{"formula": "Ru(CH3CH(CH2)CH3)Cl(CO)3(ads) on RuAl(110) (Al/Ru termination)", "xc": "RPBE//rev-vdW-DF2", "remark": "the same calculation in rev-vdW-DF2 missed its lab check; a ligand is bound by another atom than usual", "reaction energy of formation from solid ruthenium and the gases CH4, H2O, HCl and H2 [eV]": 7.16}
{"formula": "ruthenium monosilicide (RuSi)", "sg": "Pm-3m, no. 221", "case": "germanium atom occupying a silicon lattice site, element-rich limits at μ_i = μ_i(pure element) or where a vacancy formation energy reaches zero, other compounds neglected", "xc": "optB86b-vdW on r²SCAN geometries", "remark": "not checked against measurements", "solution energy of Ge under Ru-rich conditions, relative to bulk Ge [eV]": 0.21, "solution energy of Ge under Si-rich conditions, relative to bulk Ge [eV]": 0.82}
{"formula": "interstitial oxygen close to the interface of o-HfO2(100) with amorphous SiO2", "case": "0.1 Å into the orthorhombic HfO2 from interface 1, bonded to 4 Hf at charge +1, bonded to 3 Hf at charge -2", "xc": "r2SCAN", "remark": "one site in one model; the defect moves or rebonds away from this site; its depth differs with its charge; the same calculation in HSE06 missed its lab check", "effective U for charge state 0 [eV]": 1.55, "effective U for charge state -1 [eV]": -1.16}
{"formula": "VN", "sg": "P-6m2", "case": "Ag on N's site", "xc": "r2SCAN", "remark": "not checked against measurements", "Ag impurity formation energy, referenced to bulk Ag and N2 [eV]": 12.16}
{"formula": "rutile (titania)", "case": "iridium atom occupying a titanium lattice site, charge +3, spin 1, about D2h symmetry, nucleus: Ti with 6 O at 1.91 to 2.09 Å, 3.65 Å from the atom with the most spin, mean of 4 alike", "xc": "DD-PBE0 on HSE06 geometries", "remark": "the ground state is unsure", "Voronoi spin population of the atom [electrons]": 0.000}
{"formula": "BiSbTe3", "sg": "P2/m", "case": "Ba on Bi's site, an ordered alloy", "xc": "HSE06", "remark": "this method missed its lab check", "q_max (stable charge states) [e]": 0.00, "lowest stable charge state [e]": -1}
{"formula": "Ga dangling bond with two Sb and one O back-bond near the Al2O3/Ga-terminated GaSb(001) interface", "case": "interface 1 (cation-terminated upper (001) face of GaSb under Al2O3), 0.0 Å into GaSb", "xc": "HSE06", "remark": "one site in one model", "net spin moment of the cell at charge -1 [μ_B]": 0.00, "length of the shortest bond formed by the Ga atom, with O, charge state -1 [Å]": 1.909, "partial charge of the gallium atom from intrinsic atomic orbitals, charge state -1 [e]": 0.23}
{"formula": "AlN(10-10), clean surface", "case": "band of the symmetric C-H stretch of CH3 bonded to N (6 modes per cell) at the reacting site after the step Hf(NMe2)4 → Hf(NMe2)3* + NMe2*, computational cell 0.9 nm² in area", "xc": "PBEsol", "remark": "not checked against measurements; the product may have lower forms; rough, from few k-points", "infrared band strength per cell, summed over the two in-plane axes [km/mol]": 500}
{"formula": "amorphous In-Zn oxide (In:Zn = 1:1)", "case": "O atom (neighbours Zn at 1.93 Å (which has 3 O), Zn at 1.93 Å (4 O), Zn at 1.99 Å (4 O), Zn at 2.17 Å (4 O); 3.57 Å from the defect) at an O vacancy holding one H (charge 0; as H on metal; the missing O was bonded to 1 In and 2 Zn; nearest metals Zn at 1.6 Å, In at 2.1 Å, Zn at 2.3 Å, In at 2.9 Å and Zn at 3.4 Å)", "xc": "LAK on r²SCAN geometries", "remark": "not checked against measurements; a learned potential made the glass; this form is never the stable one in HSE06", "A_iso(¹⁷O) [MHz]": -41.8, "¹⁷O HFC tensor principal value of least magnitude [MHz]": -28.1, "intermediate-magnitude principal value of the ¹⁷O hyperfine tensor [MHz]": -28.5, "¹⁷O hyperfine tensor eigenvalue of greatest magnitude [MHz]": -68.8}
{"formula": "O vacancy near the interface of orthorhombic Hf0.5Zr0.5O2(100) on amorphous SiO2", "case": "1.8 Å into the amorphous SiO2 from interface 1, total charge 0, reaction: Si-Si + HF → Si-F + H-Si", "xc": "RPBE", "remark": "one path at one site in one model; an end point may not be fully relaxed; may include a change elsewhere in the stack; the path dips below its end; the products have a lower arrangement; not checked against measurements", "energy of the transition state relative to the final state [eV]": 1.19, "reaction energy (negative = exothermic) [eV]": 0.54}
{"formula": "reactant complex of the gas-phase oxygen transfer IrCl(CO)2 + N2O → IrOCl(CO)2 + N2", "case": "S = 0", "xc": "ωB97X-D3(BJ)", "entropy with respect to the infinitely separated reactants (298 K, 1 bar) [J/(mol K)]": -147.1, "net Hirshfeld charge on the first reactant moiety [e]": -0.18}
{"formula": "CoH(PF3)4* scission to Co(PF3)4* + H* on Si-terminated CoSi2 (111) precovered by 8.1 H nm⁻²", "case": "slab area 1.49 × 10⁻¹⁴ cm² per cell", "xc": "RPBE//rev-vdW-DF2", "remark": "the layer has a lower arrangement that the search missed; the reactant is unbound in this method, so this means little", "transition-state energy relative to the adsorbed reactant [eV]": 0.64}
{"formula": "alpha-quartz silicon dioxide", "case": "complex formed by an arsenic atom occupying a silicon lattice site and a carbon atom occupying an oxygen lattice site, spin-polarized, total moment 1 μB at charge state +2 and 0 μB at charge state +1", "xc": "r2SCAN", "remark": "it has rearranged away from the named sites; the same atoms are lower as another defect", "mass-weighted atomic displacement between the relaxed +2 and +1 charge states [amu^½ Å]": 2.62, "maximum displacement of any atom between the q = +2 and q = +1 geometries [Å]": 0.20}
{"formula": "gas-phase reaction Y(OMe)3 + NH3 → Y(NH2)(OMe)2 + MeOH", "xc": "ωB97M-V", "remark": "not checked against measurements; the saddle lies below the separated products; the reactants first form a complex; the barrier from the reactants' complex may be much higher", "Gibbs free energy of activation at 298 K and 1 bar (one step, relative to separated reactants) [kJ/mol]": 18, "Gibbs free energy of activation at 500 K and 1 bar (one step, relative to separated reactants) [kJ/mol]": 49, "Gibbs free energy of activation at 700 K and 1 bar (one step, relative to separated reactants) [kJ/mol]": 80, "ΔS^‡ of the elementary step at 298 K and 1 bar, vs. separated reactants [J/(mol K)]": -148}
{"formula": "diamond cubic Si", "sg": "Fd-3m", "case": "Ga on Si's site next to interstitial Cr, in its lowest form at each charge", "xc": "HSE06", "relaxation volume of the defect with charge +1, electron chemical potential at the VBM [Å^3]": 11.4, "defect relaxation volume in charge state +1 at E_F = E_CBM [Å^3]": 8.5, "min. slope of formation energy vs. (001) biaxial tensile strain across orientational variants of the defect, q = +1, E_F = VBM [meV/%]": -108, "largest (most positive) strain derivative of the formation energy among defect orientations, (001) biaxial tension, charge state +1, Fermi level at the valence band maximum [meV/%]": -48, "dE_f/dε for uniaxial stress ∥ [110] (ε > 0 in tension, q = +1, E_F = E_VBM, min. over orientations) [meV/%]": -58, "max. dE_f/dε over orientations (uniaxial stress ∥ [110], tensile ε > 0, q = +1, E_F = E_VBM) [meV/%]": -7}
{"formula": "gaseous Hf(OMe)3(OSiMe3)", "case": "name: trimethoxo(trimethylsiloxo)hafnium", "xc": "G0W0@ωB97X-D3(BJ)//ωB97X-D3(BJ)", "remark": "not checked against measurements", "binding energy of occupied level 7 counted down from the HOMO, degenerate levels counted once [eV]": 12.9, "binding energy of occupied level 8 counted down from the HOMO, degenerate levels counted once [eV]": 13.4, "binding energy of occupied level 9 counted down from the HOMO, degenerate levels counted once [eV]": 13.7, "binding energy of occupied level 10 counted down from the HOMO, degenerate levels counted once [eV]": 14.3, "binding energy of occupied level 11 counted down from the HOMO, degenerate levels counted once [eV]": 15.2, "binding energy of occupied level 12 counted down from the HOMO, degenerate levels counted once [eV]": 15.3}
{"formula": "Cu substituting for Al at the coincidence interface of Al3Sc(111) with Ru(0001)", "case": "substituting on the most open Al site, one solute atom per 0.87 nm², matched at 3:13 surface cells, rotated by 16.1°, Ru strained by 2.7% and 2.7%", "xc": "r2SCAN", "remark": "not checked against measurements; an idealized interface, with no sites tried inside the Ru", "energy change on moving the solute from a substitutional site in bulk Al3Sc to the segregation site [eV]": 0.19}
{"formula": "ferroelectric o-phase (Pca21) Hf0.5Zr0.5O2 (001) layer between two grounded N-terminated TiN (111) contacts", "case": "10 cation planes thick, ordered alloy, rock-salt TiN strained to fit the film, abrupt single-domain model, polarization counted from cubic fluorite, at the interface that the polarization points toward", "xc": "r²SCAN+rVV10", "remark": "not checked against measurements; an electrode reconstructed; the film reconstructed here", "interlayer spacing between the last cation layer of the film and the first electrode layer [Å]": 2.15, "first-layer buckling of the electrode [Å]": 0.13, "areal charge density σ of the nearer electrode half from Bader analysis [e/nm²]": -3.32, "avg. Bader charge, outermost film O [e]": -1.26, "signed distance from the film's outermost cation plane to its outermost oxygen atom (outward positive) [Å]": 0.55}
{"formula": "clean Ge(100)-p(2×2) with buckled dimers", "case": "N atom (bonded to 2 C and Sn, and to Ge of the surface; one of 2 alike) of intact adsorbed Sn(NMe2)4, at a coverage of 0.78/nm²", "xc": "r²SCAN on r²SCAN+rVV10 geometries", "remark": "at best metastable, as a reacted form is lower", "ground-state QTAIM charge of N [e]": -1.25}
{"formula": "In-Ga-Zn oxide (amorphous, 5:1:6 metal atomic ratio)", "case": "In atom (bonded to 4 O; to 5 O without the defect; 2.40 Å from the defect) at an O vacancy (charge +2; the missing O was bonded to 2 In and 1 Ga; nearest metals Ga at 1.8 Å, In at 2.4 Å, In at 2.6 Å, Zn at 3.2 Å and In at 3.5 Å)", "xc": "HSE06 on r²SCAN geometries", "remark": "such values missed their lab check, which had only other elements; a learned potential made the glass", "¹¹⁵In quadrupolar coupling constant C_Q [MHz]": -234}
{"formula": "gaseous ScCl2(NiPr2)⁺", "case": "doublet, cation of: dichloro(diisopropylamido)scandium", "xc": "ωB97X-D3(BJ)", "Hirshfeld charge on Sc [e]": 0.63, "Hirshfeld charge per Cl atom [e]": -0.18, "Hirshfeld charge of the NiPr₂ ligand [e]": 0.74, "Hirshfeld N_α − N_β for the Sc atom": 0.03, "unpaired spin population on each chlorine from Hirshfeld analysis": 0.01, "stockholder spin population of the NiPr2 ligand": 0.95}
{"formula": "4H-carborundum", "case": "complex formed by a magnesium atom occupying a silicon lattice site and a vanadium atom occupying a silicon lattice site, 4H polytype, q = +1, S = 1, h and k sites of the Si sublattice, near-Cs symmetry", "xc": "PBEsol on HSE06 geometries", "N↑ − N↓ summed over all C atoms [electrons]": 1.76, "N↑ − N↓ summed over all Mg atoms [electrons]": 0.08, "N↑ − N↓ summed over all Si atoms [electrons]": 0.15, "N↑ − N↓ summed over all V atoms [electrons]": 0.00}
{"formula": "MgZnO2 (Pmc21) with Ta on 6.25% of the Mg sites (1.3×10²¹ cm⁻³)", "case": "ordered alloy, periodic array of neutral dopants, at the undoped r2SCAN lattice, site symmetry 1, no spin-orbit coupling", "xc": "r2SCAN", "remark": "not checked against measurements; another form is close in energy, and other methods may prefer it", "doping-induced shift of the lowest sublevel of the split valence band edge [eV]": -0.210, "spectral weight carried by the lowest component of the split valence band maximum [%]": 16, "doping-induced shift of the second-lowest VBM-derived level [eV]": 0.010, "spectral weight carried by the second-lowest component of the split valence band maximum [%]": 58}
{"formula": "Si3N4 with an overlayer of SiO2", "case": "O atom (bonded to 2 Si at 1.61 Å with an angle of 149°; 4.4 Å from the defect's centre; 3.8 Å into the amorphous SiO2 from the interface) at a Si dangling bond (backed by two N and one O) with added O (charge -1; 0.1 Å into the amorphous Si3N4 from the interface) in a stack", "xc": "HSE06", "remark": "one small model of the interface; a lower structure may be missing", "net charge on O from ground-state IAO population analysis [e]": -0.92}
{"formula": "aluminium antimonide (AlSb)", "sg": "F-43m, no. 216", "case": "copper interstitial defect, charge state +1, free-carrier scattering neglected, defect concentration 1 × 10²⁰ cm⁻³", "xc": "PBEsol (partly with r²SCAN force constants) + T-matrix and Boltzmann transport", "remark": "the same calculation in r2SCAN missed its lab check on dopants that give free carriers; the defect's scattering is probably a little low; rough, as an atom is too loosely held to be harmonic", "lattice thermal conductivity κ_L at 200 K [W/m-K]": 34.4, "lattice thermal conductivity κ_L at 400 K [W/m-K]": 18.7, "lattice thermal conductivity κ_L at 600 K [W/m-K]": 12.6}
{"formula": "hydroxylated monoclinic HfO2(-111), with 2.3 terminal OH and 2.3 bridging OH per nm²", "case": "surface Hf atom (bonded to 6 O, and to N of the adsorbate; 1.5 Å below the adsorbate-free surface's top heavy atom) beside the adsorbed product of the step O-H* + O-Zr(C5H5)(NMe2)2* → (O)2Zr(C5H5)(NMe2)* + HNMe2 (earlier: ZrCp(NMe2)3 binds at O-H and loses NMe2 as HNMe2), coverage 0.76 per nm²", "xc": "r²SCAN ΔSCF on r²SCAN+rVV10 geometries", "remark": "its lab check passed, but had no case like this; its calibration, in a metal, may not carry over; the product may have lower forms; less sure for a transition metal in a compound", "Hf 4f7/2 BE (vs. E_vac of the adsorbate-free surface, one-point calibration to experiment) [eV]": 21.22}
{"formula": "reactant complex of the gas-phase abstraction Cu(P(CH3)3)(acac) + H → Cu(P(CH2)(CH3)2)(acac) + H2", "case": "doublet; acac: acetylacetonate", "xc": "r²SCAN-D4//ωB97X-D3(BJ)", "remark": "not checked against measurements", "H − H(separated reactants) at 298 K [kJ/mol]": -114.2}
{"formula": "V_O near the interface of SiO2 on Si0.75Ge0.25(001), Si0.75Ge0.25 lattice-matched in plane to Si", "case": "2.0 Å into the amorphous SiO2 from interface 1, total charge 0, reaction: Si-Si + NH3 → Si-NH2 + H-Si", "xc": "HSE06", "remark": "one path at one site in one model; an end point may not be fully relaxed; not checked against measurements", "E_IS relative to neutral site + NH3(g) [eV]": 0.18}
{"formula": "β-phase Si3N4(0001) at coverages of 6.0 NH2 nm⁻² and 6.0 NH nm⁻²", "case": "reaction N-H* + InCp → N-In* + CpH (first ligand exchange), simulation box cross-sectional area: 1.50 nm2", "xc": "r²SCAN+rVV10", "remark": "this method missed its lab check on barriers", "energy barrier relative to the adsorbed reactants [eV]": 1.15, "transition-state energy relative to the separated reactants [eV]": 0.71, "reverse energy barrier from the product state before desorption [eV]": 0.25, "effective activation barrier E_eff (maximum height of any state above any preceding state, desorption included) [eV]": 1.37}
{"formula": "the transition state of the gas-phase ligand exchange SiH(N(CH3)2)3 + GeH4 → SiH2(N(CH3)2)2 + GeH3N(CH3)2", "case": "singlet path", "xc": "ωB97X-D3(BJ)", "magnitude of the imaginary vibrational frequency [cm⁻¹]": 323, "net Hirshfeld charge on the first reactant moiety [e]": 0.03}
{"formula": "GaN:Be,Zr (4.17 and 4.17 cat%, respectively), layered hexagonal structure with the layers fixed flat", "case": "unstressed, disorder represented by a single Ga44Be2Zr2N48 quasirandom cell", "xc": "r²SCAN+rVV10", "remark": "not checked against measurements", "lattice parameter a [Å]": 3.299, "lattice constant c [Å]": 4.732}
{"formula": "gaseous RuBr(CO)4", "case": "name: bromotetracarbonylruthenium", "xc": "G0W0@ωB97X-D3(BJ)//ωB97X-D3(BJ)", "remark": "not checked against measurements", "binding energy of occupied level 1 counted down from the HOMO, degenerate levels counted once [eV]": 7.8, "binding energy of occupied level 2 counted down from the HOMO, degenerate levels counted once [eV]": 9.2, "binding energy of occupied level 3 counted down from the HOMO, degenerate levels counted once [eV]": 9.3, "binding energy of occupied level 4 counted down from the HOMO, degenerate levels counted once [eV]": 9.5, "binding energy of occupied level 5 counted down from the HOMO, degenerate levels counted once [eV]": 10.4, "binding energy of occupied level 6 counted down from the HOMO, degenerate levels counted once [eV]": 10.4}